## (100) Cu4Te5Se surface (Pmmn)
DFT (r2SCAN) results
surface energy γ: 0.23 J/m^2

## (10-10) Co5Ir surface (P-62m)
DFT (r2SCAN) results
surface energy γ: 2.30 J/m^2

## (110) Ag5Ta3F20 surface (Cmm2)
DFT (r2SCAN) results
remark: perhaps lowered by a distortion
surface energy γ: 0.17 J/m^2

## (210) CdSeS surface (P213)
r2SCAN+rVV10 results
surface energy γ: 0.57 J/m^2

## (20-1) Ti2MoC2 surface (C2/m)
DFT (r2SCAN) results
surface energy γ: 1.82 J/m^2

## Cs2ZrBi2 (Ibam), (100) surface
DFT (r2SCAN) results
surface energy γ: 0.18 J/m^2

## X2-Y2SiO5 (C2/c), (31-2) surface
DFT (r2SCAN) results
surface energy γ: 1.31 J/m^2

## Bi2TeS2 (R3m), (0001) surface
DFT (r2SCAN) results
surface energy γ: 0.07 J/m^2